Calculated properties

Q: What does SevenNet-l3i5 (machine-learned potential) give for WAlSe3S (Amm2) (remark: doubtful: the cell and its end members may not have kept one structure)?
A: The energy of mixing from WAlS4 and WAlSe4 in the Cmmm structure is -19.77 meV/atom.